DFT results

[BEEF-vdW on rescaled rev-vdW-DF2 geometries] Cu in place of one Si atom 2.1 Å below the Sc-terminated ScSi(010) surface, axes c < a < b (remark: the same calculation in rev-vdW-DF2 missed its lab check on pure metals; run without spin, though it may be magnetic; reference state: run without spin, though it may be magnetic): segregation energy (from the like site 5.4 Å deep, negative if this site is favored) = -0.20 eV
[PBEsol on rescaled r²SCAN geometries (VASP)] silicon carbide (SiC) in P63mc, substitutional C on the Si site at the (4,4) quadruple Shockley stacking fault on the (0001) plane, polytype 4H, Zhdanov numbers along the outward normal of the Si face, net charge 0 (remark: not checked against measurements): segregation energy (on the site nearest the fault plane, negative if bound, from the bulk's cubic site) = 0.042 eV, segregation energy (on the lowest site near the fault, negative if bound, from the bulk's cubic site) = -0.014 eV
[PBEsol on r²SCAN geometries] zinc selenide (ZnSe) in F-43m, substitutional Sc on the Zn site at the (111) intrinsic stacking fault, net charge +1 e (remark: not checked against measurements): segregation energy (on the site nearest the fault plane, negative if bound, from the side of the polar fault on which the guest's energy is lower) = -0.061 eV
[RPBE on r²SCAN geometries] copper (Cu) in Fm-3m, substitutional W on the Cu site at the (111) extrinsic stacking fault (remark: not checked against measurements): segregation energy (on the site nearest the fault plane, negative if bound) = 0.003 eV, segregation energy (on the lowest site near the fault, negative if bound) = -0.005 eV